Calculated properties

| formula | case | theory | remark | bond length of the newly formed Cl–Al bond in the product state [Å] |
|---|---|---|---|---|
| fluorinated (0001)-oriented alpha-phase Al$_2$O$_3$, fluorine areal density 15.3×10¹⁴ cm⁻² | ligand transfer F* + CH3COCl → Cl* + CH3COF, which hands Cl to a top Al atom (originally bonded to 3 O and 3 F), 1.37 nm² slab cell | r²SCAN+rVV10 | a surface atom is also pulled from its site; the product has a lower form | 2.05 |